Computed values

monoclinic Bi2InTe3SeCl [Cm, No. 8] | DFT (PBEsol) | electron effective mass m* 0.22 m0
Be3CdSe2Te2 [C2] | r2SCAN meta-GGA | electron effective mass m* 0.49 m0
orthorhombic Zn2Cd5Te7 [Imm2, No. 44] | r2SCAN meta-GGA | electron effective mass m* 0.10 m0
Cd6TeS5 [Cm] | HSE06+D3(BJ) | electron effective mass m* 0.16 m0
hexagonal Mg3CdO4 [P-6m2, No. 187] | DFT (PBEsol) | electron effective mass m* 0.28 m0
tetragonal In2Se5 [I4/m, No. 87] | PBEsol+D3(BJ) | electron effective mass m* 0.20 m0
monoclinic Sc4N2O3 [C2/m, No. 12] | DFT (PBEsol) | electron effective mass m* 1.16 m0
tetragonal ZnAg2SnTe4 [I-42m, No. 121] | HSE06 hybrid DFT | electron effective mass m* 0.07 m0
GaAl3As3Sb [Amm2] | TASK | electron effective mass m* 0.13 m0
monoclinic K3RbAg2Bi2 [Pm, No. 6] | DFT (PBEsol) | electron effective mass m* 0.17 m0
tetragonal Rb2SeCl4Br2 [I4/mmm, No. 139] | PBEsol+D3(BJ)-ATM | electron effective mass m* 0.39 m0
monoclinic Li2InAlSe2S2 [C2, No. 5] | r2SCAN+D3(BJ) | electron effective mass m* 0.34 m0
tetragonal YGa3Al2N6 [P-4m2, No. 115] | HLE16 | electron effective mass m* 0.34 m0
trigonal Al3PAs2 [P3m1, No. 156] | DFT (PBEsol) | electron effective mass m* 0.31 m0
trigonal Mg3Cd2ZnSe6 [P3m1, No. 156] | LMBJ | electron effective mass m* 0.24 m0
tetragonal KAuH3 [I4/mmm, No. 139] | DFT (PBEsol) (remark: doubtful) | electron effective mass m* 0.18 m0